Calculated properties

We ran r2SCAN+rVV10 on the Fm-3m copper (100)/I4/mmm Sr3Ti2O7 (001) interface, coincidence cell 2 (remark: this method failed a lab check: work of separation) and found that its work of separation W_sep is 0.990 J/m^2.
We ran r2SCAN+rVV10 on the R-3c Ba3W2O9 (01-12)/F-43m zinc telluride (110) interface and found that its work of separation W_sep is 0.506 J/m^2, its shortest interatomic distance across the interface is 1.99 Å and its interface dipole (ID) is -1.14 eV.
We ran r2SCAN+rVV10 on the P-6m2 tungsten carbide (10-10)/P42/mnm ruthenium dioxide (110) interface and found that its work of separation W_sep is 2.10 J/m^2, its shortest interatomic distance across the interface is 1.39 Å and its work function of WC minus that of RuO2 is 0.0782 eV.
When Pm-3n Cr3Si(100) on I4/mmm Ca2ZnN2(001) is calculated with r2SCAN+rVV10 (remark: this method failed a lab check: work of separation), the work of separation W_sep is 2.26 J/m^2.